| crystal | symmetry | case | functional | remark | result | experiment |
|---|---|---|---|---|---|---|
| N3NbZr2 | P-3m1 | - | DFT (PBE) | - | density of states within about 0.2 eV of the Fermi level 0.361 states/eV per atom | - |
| SbTe4 | P4/mcc | +0.8% biaxial strain in the (001) plane | DFT (PBEsol) | doubtful | density of states within about 0.2 eV of the Fermi level 0.403 states/eV per atom; energy relative to the unstrained cell 1.801 meV/atom | - |
| AgF6Ge | P-1 | on the lattice of AgSnF6 | PW91 | - | density of states within about 0.2 eV of the Fermi level 0.527 states/eV per atom | - |
| CNb2S2 | - | sheet, +3% uniaxial strain along a shortest lattice vector | DFT (LDA) | - | density of states within about 0.2 eV of the Fermi level 0.290 states/eV per atom; energy relative to the unstrained cell 9.928 meV/atom; uniaxial stress, positive in tension 6.151 N/m | - |
| Hf2Au | I4/mmm | on the lattice of Hf2Cu | DFT (PBEsol) | - | density of states within about 0.2 eV of the Fermi level 0.339 states/eV per atom; mean Fermi velocity 5.341 10⁵ m/s | - |
| Co5CuNi2 | P3m1 | on the lattice of Co5Ag2Cu | DFT (LDA) | - | density of states within about 0.2 eV of the Fermi level 1.066 states/eV per atom; spin polarisation near the Fermi level -66.94 %; largest spin moment on one atom 1.711 μB | - |
| L12 Ag3In | - | +0.8% biaxial strain in the (111) plane | DFT (PBE) | doubtful | density of states within about 0.2 eV of the Fermi level 0.317 states/eV per atom; energy relative to the unstrained cell 0.126 meV/atom | - |
| Lu | P63/mmc | - | WC | - | density of states within about 0.2 eV of the Fermi level 1.637 states/eV per atom; mean Fermi velocity 3.046 10⁵ m/s | - |
| C2SiW | I-42d | - | DFT (PBEsol) | - | density of states within about 0.2 eV of the Fermi level 0.625 states/eV per atom | - |
| MoReS3Se | P3m1 | - | PBE+D3(BJ) | - | density of states within about 0.2 eV of the Fermi level 0.411 states/eV per atom | - |
| KInSn2O6 | P4/mmm | - | PBE+D3(BJ) | doubtful | density of states within about 0.2 eV of the Fermi level 0.055 states/eV per atom | - |
| CoFe | Cmme | - | LAK | - | density of states within about 0.2 eV of the Fermi level 0.587 states/eV per atom; mean Fermi velocity 4.424 10⁵ m/s; spin polarisation near the Fermi level -58.64 %; largest spin moment on one atom 2.827 μB | CoFe (CuZn type, Pm-3m): ordered moment = 3 μB (for Fe, ordered state) |
| Ru2PtNi | P2/m | at 6 GPa | DFT (PBE) | - | density of states within about 0.2 eV of the Fermi level 1.502 states/eV per atom; mean Fermi velocity 3.077 10⁵ m/s | - |
| Pb2SiC | P-6m2 | - | DFT (LDA) | - | density of states within about 0.2 eV of the Fermi level 0.778 states/eV per atom; mean Fermi velocity 3.923 10⁵ m/s | - |
| delafossite PdCoO2 | R-3m | - | DFT (PBEsol) | doubtful | density of states within about 0.2 eV of the Fermi level 0.177 states/eV per atom | - |
| AgF6PdRb2 | I4/mmm | - | DFT (r2SCAN) | - | density of states within about 0.2 eV of the Fermi level 0.359 states/eV per atom | - |